Simulation summary

## amorphous 3:1:1 indium-gallium-zinc oxide, metal atom (of those within 4 Å) whose 1s level changes most at an O vacancy (charge +2)
HSE06 ΔSCF on r²SCAN geometries results
remark: not checked against measurements; a learned potential made the glass; without the cell's charged background, about 0.2 eV higher per unit of positive charge; some sites include a lasting rearrangement of the glass
mean shift in Zn 2p core-electron binding energy (ΔCEBE) across 8 sites where the atom is zinc, measured from that element's average in the defect-free film: 0.64 eV
minimum Zn 2p core-level shift (CLS) across 8 Zn sites, referenced to the mean Zn binding energy in the defect-free film: 0.13 eV
Zn 2p binding energy minus its mean over Zn atoms in the defect-free film, highest of 8 sites where the atom in question is Zn: 1.05 eV
average Zn 2p binding energy shift of the 3 Zn atoms coordinated by 3 O, with respect to the Zn average in the defect-free film: 0.79 eV
average Zn 2p binding energy shift of the 5 Zn atoms coordinated by 4 O, with respect to the Zn average in the defect-free film: 0.56 eV

## polar orthorhombic (Pca21) HfO2 with Lu on 6.25% of the cation sites and compensating vacancies on 1.56% of the O sites, (001) film at 0% biaxial strain, one quasi-random Hf30Lu2O63 cell, uniform polarization reversal through the tetragonal structure
DFT (LDA) results
remark: not checked against measurements
ΔEsw (switching barrier): 63.7 meV per formula unit
E_reversed − E_initial (dopants fixed in place): 10.6 meV per formula unit
half of the polarisation reversal 2P_s along the c-axis: 52.3 μC/cm2

## RhAl [Pm-3m], S trapped at a vacancy of Al
DFT-r2SCAN results
remark: not checked against measurements; the small cell strains the interstitial, raising its energy
log₁₀ cv for 50% S trapping at 100 °C (cv in vacancies per host atom): -47.7
log₁₀ cv for 50% S trapping at 400 °C (cv in vacancies per host atom): -26.8
log₁₀ cv for 50% S trapping at 800 °C (cv in vacancies per host atom): -17.1

## gallium and gadolinium co-doped zinc blende AlN, 16.7 at.% Ga and 16.7 at.% Gd on the cation sublattice, zero pressure, one Al32Ga8Gd8N48 SQS
DFT (LDA) results
remark: not checked against measurements
lattice parameter a: 4.505 Å

## fluorinated monoclinic HfO2(-111) surface (18.3 F/nm²), O atom (bonded to O) of intact adsorbed O3, coverage 0.76 × 10¹⁴ cm⁻²
r²SCAN ΔSCF on r²SCAN+rVV10 geometries results
remark: not checked against measurements; the surface is metastable, as it has a lower form; less sure, as electrons probably drifted into a level that the hole pulls down
O 1s core-level shift with respect to O bound to another O in gaseous O3: -1.41 eV
O 1s binding-energy shift due to final-state effects (relative to O bonded to O in O3 gas): -3.22 eV

## gas-phase dissociation As(NH2)(NHtBu)2⁺ → As(NH2)(NHtBu) + NHtBu⁺ (rearranged)
ωB97M-V//ωB97X-D3(BJ) results
remark: not checked against measurements
0 K dissociation energy: 0.32 eV

## amorphous Si3N4 with 4.3 NH2 and 4.3 NH per nm², band of the Si-N stretch of NH bonded to two Si (mixed with the Si-N stretch of NH2 bonded to Si; one mode per cell) at the reacting site after the step N-H* + Hf(NMe2)4 → N-Hf(NMe2)3* + HNMe2, 1.2 nm² cell
rev-vdW-DF2 results
remark: not checked against measurements; one small patch, and a learned potential made the glass; the product may have lower forms
IR intensity per cell with the field normal to the surface: 1.5 km/mol

## gas-phase protolysis TiH2CpCl + H2 → TiH3Cp + HCl
PW6B95-D3(BJ)//ωB97X-D3(BJ) results
remark: the same calculation in ωB97M-V missed its lab check on transition metals' reaction enthalpies
heat of reaction ΔH at 298 K: 208.7 kJ mol⁻¹

## elementary step AlH(CH3O)* → Al(CH3O)* + H* on D0₂₃-type ZrAl3(110) with Al termination
rev-vdW-DF2 results
remark: this method missed its lab check
Ea from the adsorbed reactant: 0.61 eV

## aluminium nitride, Ir-for-Al substitution, charge +1, spin 1/2, about C1 symmetry, nucleus: Al with 4 N at 1.88 to 1.89 Å, 3.23 Å from the atom with the most spin
r²SCAN on HSE06 geometries results
remark: the isotropic part lacks core polarization
²⁷Al isotropic hyperfine coupling constant: 24.5 MHz
²⁷Al anisotropic hyperfine constant b (A∥ = a + 2b): 2.18 MHz

## bilayer of ZrSSe (S-Zr-Se from the bottom) in AbC AbC stacking, anion positions in capital letters, lowest atomic plane first
rev-vdW-DF2 with spin-orbit coupling results
remark: not checked against measurements
valence band edge Ev at the zone centre relative to the vacuum above the top surface: -5.879 eV
layer-resolved VBM weight (layer 1, numbered bottom to top): 36 %
layer-resolved VBM weight (layer 2, numbered bottom to top): 64 %
CBM at M vs. vacuum (top surface): -5.427 eV
CBM weight on layer 1 from the bottom: 58 %
CBM weight on layer 2 from the bottom: 42 %

## 1L-ZrSe2 on polar 1L-Al2Se3 (α-In2Se3 type), 1×1 on 1×1, polar layer lattice-matched by strain and polarized toward ZrSe2, contact on its tetrahedral side
rev-vdW-DF2 with spin-orbit coupling results
remark: not checked against measurements; rough, as the gap is nearly or fully closed
valence band edge Ev at the zone centre relative to the vacuum above the top surface: -5.330 eV
layer-resolved VBM weight (layer 1, numbered bottom to top): 100 %
layer-resolved VBM weight (layer 2, numbered bottom to top): 0.00 %
CBM at M vs. vacuum (top surface): -5.359 eV
CBM weight on layer 1 from the bottom: 1 %
CBM weight on layer 2 from the bottom: 99 %

## second transition state in the aqueous cleavage of the Si-N bond of Si(CH2SiH3)(OH)2-NHSiH3 (a cluster model of SiCN) by F⁻ with NH4⁺, 3 further explicit waters, etchant at 1 mol/L, its parts already together, associative path; at this point: H transfer
B3LYP-D4/C-PCM results
Si-N bond distance (bond to the leaving group): 1.898 Å
imaginary-mode frequency νi (magnitude): 1122 cm⁻¹

## alpha-cristobalite SiO2 (101) surface, single silanol coverage 4.9 /nm², reaction O-GaEt2* + O3 → O-GaEt(CH2CH2-OOOH)* (oxidant's insertion; following O-H* + GaEt3 → O-GaEt2* + C2H6; the grafted Ga is bonded to one O and one OH of the surface), 1.63 nm² slab cell
transition-state theory on rev-vdW-DF2//r²SCAN+rVV10 results
remark: not checked against measurements; a higher saddle may lie on the way; a lower path may exist; an electron probably moves on adsorption; its electronic state is in doubt; one determinant describes ozone poorly; the surface has already gained unpaired spins
log10 of the rate coefficient in s⁻¹ for crossing the barrier out of the adsorbed state at 100 °C: 4.3
log10 of the rate coefficient in s⁻¹ for crossing the barrier out of the adsorbed state at 200 °C: 5.9
log10 of the rate coefficient in s⁻¹ for crossing the barrier out of the adsorbed state at 300 °C: 6.9
log10 of the rate coefficient in s⁻¹ for crossing the barrier out of the adsorbed state at 400 °C: 7.6

## reaction NiCl2* → NiCl* + Cl* on Al/Ni-terminated NiAl(110) precovered with 7.5 Cl per nm², simulation cell of 0.94 nm² in the surface plane
RPBE//rev-vdW-DF2 results
remark: this method puts whole depositions too far uphill; an adsorbed state may be short-lived
reaction energy at infinite separation of the adsorbed species: -1.01 eV

## gold dialuminide [Fm-3m, #225], neutral Al vacancy
RPBE on r²SCAN geometries results
remark: not checked against measurements
formation energy referenced to bulk Al: 1.49 eV